First-principles data

When CaSb(10-10) surface (P6₃/mmc) (slab thickness = 8.2 Å) is calculated with PBEsol+D3(BJ), the calculated energy gap is 0.00 eV.
We ran evGW@r2SCAN on Ag2Ga2TeSe3 (Fmm2) and found that its calculated energy gap is 0.61 eV.